Calculated properties

- CuInS2 [Pna21], (010) surface, 7.7 Å film: HISS CBM depth below vacuum 3.94 eV [experiment: CuInS2 (chalcopyrite, I-42d): electron affinity 4.04 eV]
- tetragonal Pt<sub>9</sub>AgCu<sub>2</sub> [P4/mmm]: r²SCAN+SOC density of states within about 0.4 eV of the Fermi energy 0.839 states/eV per atom
- monoclinic Ca<sub>2</sub>Ga<sub>3</sub>Al [Cm], (010) slab, t<sub>film</sub> = 6.7 Å: PET-OMAD-S (machine-learned potential) surface energy 0.88 J/m2
- monoclinic Ta<sub>2</sub>PtPd<sub>4</sub> [C2/m], (001) slab, t<sub>film</sub> = 12.6 Å: HSE06 workfunction 4.65 eV
- orthorhombic Ba<sub>4</sub>ZnCuH<sub>12</sub> [Cmmm]: MACE-MPA-0 (machine-learned potential) shear modulus (VRH average) 23.51 GPa, Hill Young's modulus E<sub>H</sub> 59.05 GPa, highest Γ-point phonon frequency of the simulation cell 1527 cm⁻¹, isotropic Poisson ratio (VRH) 0.256, longitudinal wave velocity of the polycrystalline aggregate 3.962 km/s, shear sound speed (polycrystalline) 2.269 km/s
- rhombohedral RbBrF<sub>2</sub> [R-3m], (11-20) slab, t<sub>film</sub> = 9.1 Å: r²SCAN+D3(BJ) calculated minimum direct band gap 3.476 eV
- trigonal ZrNbMoN<sub>3</sub> [P-3m1]: r2SCAN density of states within about 0.4 eV of the Fermi energy 0.397 states/eV per atom
- tetragonal YRh<sub>2</sub>GaSi [P4/nmm]: HISS calculated bandgap energy 0.00 eV
- Ag4In4Te7Se [P1]: r2SCAN theoretical density 5.777 g cm⁻³, mean nearest-neighbour distance 2.736 Å, cell parameter a 7.472 Å, b-axis length 7.855 Å, lattice parameter c 9.123 Å, mean Te–neighbor distance (4 nearest neighbors) 2.813 Å
- K₂ScRuO₆ [Fm3̄m, cubic], neutral Sc(Ru), 40-atom cell, from the pure elements: LDA (remark: doubtful: it includes the strain energy of another functional's geometry) formation enthalpy -1.21 eV
- monoclinic Hf<sub>3</sub>TaNb<sub>3</sub>C<sub>7</sub> [Cm], neutral niobium vacancy (site 3 of 3), 42 atoms per supercell: HSE06 density of states within about 0.4 eV of the Fermi energy 0.231 states/eV per atom
- ScCrAs2 [R-3m]: SevenNet-l3i5 (machine-learned potential) V/N 18.7 Å³/atom
- monoclinic Pd<sub>8</sub>InAl<sub>2</sub> [C2/m], (100) slab, t<sub>film</sub> = 6.4 Å: PBEsol workfunction 4.68 eV
- LiLaAg<sub>2</sub>P<sub>2</sub>, (10-10)-oriented slab, ≈15-Å-thick layer with the outermost Ag substituted by Cu, indices in the ordered crystal's lattice basis: AM05 CBM depth below vacuum 3.00 eV
- monoclinic CoCu<sub>7</sub> [P2/m], iron-for-copper substitution (site 4 of 5), 1 out of 28: PBEsol substitution energy 0.20 eV
- tetragonal Hf<sub>2</sub>MoSi<sub>2</sub> [P4/mbm], (100) slab, t<sub>film</sub> = 13.2 Å: PBEsol surface energy 2.75 J/m2